Computed values

Q: What does GGA-PBEsol give for the cubic Cr1 Rh3 (311) surface (No. 221) (5.6-Å-thick slab)?
A: The magnetic moment per atom is 0.40 Bohr magnetons per atom.

Q: What does HISS give for rhombohedral Cr1 In1 O3 (No. 148)?
A: The magnetic moment per atom is 0.60 Bohr magnetons per atom.

Q: What does HSE12 give for Fe2Co3Pt5 (P4/mmm)?
A: The magnetic moment per atom is 1.50 Bohr magnetons per atom.

Task: estimate the HSE result for a free-standing 2D crystal of triclinic Au1 Co1 F6 (No. 2) (layer count 1).
Answer: magnetic moment per atom 0.50 Bohr magnetons per atom

Q: What does GGA-PBEsol give for triclinic Ag2 Ba1 S1 Se3 V1 (No. 1)?
A: The magnetic moment per atom is 0.13 Bohr magnetons per atom.

Q: What does r2SCAN+rVV10 give for the tetragonal Co1 Mn4 Ti5 (110) surface (No. 123) (4.2-Å-thick slab) (remark: doubtful)?
A: The magnetic moment per atom is 0.58 Bohr magnetons per atom.

Q: What does r²SCAN give for the rhombohedral Co3 Ni2 (11-20) surface (No. 166) (7.3-Å-thick slab)?
A: The magnetic moment per atom is 1.42 Bohr magnetons per atom.

Task: estimate the LDA result for monoclinic Mn1 Ni1 S4 (No. 12).
Answer: magnetic moment per atom 0.41 Bohr magnetons per atom

Q: What does OFR2 give for cubic Ba2 Ca1 O6 Ru1 (No. 225) (remark: not the ground state)?
A: The magnetic moment per atom is 0.20 Bohr magnetons per atom.

Q: What does r²SCAN give for the (100) surface of RuCoNi (C2/m) (15.7 Å film)?
A: The magnetic moment per atom is 0.96 Bohr magnetons per atom.

Q: What does r²SCAN give for the hexagonal Co5 Ni1 (10-10) surface (No. 189) (14.8-Å-thick slab)?
A: The magnetic moment per atom is 1.65 Bohr magnetons per atom.

Task: estimate the GGA-PBEsol result for the hexagonal Cu3 Ni1 (11-20) surface (No. 187) (5.0-Å-thick slab).
Answer: magnetic moment per atom 0.10 Bohr magnetons per atom

Q: What does HSE give for the tetragonal Mn1 Sn1 Te4 Tl2 (100) surface (No. 121) (8.4-Å-thick slab) (remark: not the ground state)?
A: The magnetic moment per atom is 0.62 Bohr magnetons per atom.

Task: estimate the r²SCAN result for the MgZn2-type TiZn2 (10-10) surface (4.3-Å-thick slab).
Answer: magnetic moment per atom 0.49 Bohr magnetons per atom

Q: What does GGA-PBEsol give for the (010) surface of MnCo3Ga2 (Cmmm) (11.9 Å film)?
A: The magnetic moment per atom is 0.77 Bohr magnetons per atom.

Task: estimate the HSE result for the orthorhombic Bi1 Mo1 O4 (010) surface (No. 30) (8.1-Å-thick slab).
Answer: magnetic moment per atom 0.17 Bohr magnetons per atom